Calculated properties

We ran hybrid DFT (HSE06) on a pair made of a tungsten atom occupying a hafnium lattice site and a magnesium atom occupying a hafnium lattice site in monoclinic HfO2 (charge -1, spin 1/2, about C1 symmetry, nucleus: Hf with 7 O at 2.04 to 2.23 Å, 3.42 Å from the atom with the most spin) (remark: hardly checked against measurements for such a metal; the isotropic part lacks core polarization) and found that its Hf-177 isotropic HFCC is 22.5 MHz and its dipolar ¹⁷⁷Hf hyperfine coupling constant T (A∥ = a_iso + 2T) is 0.83 MHz.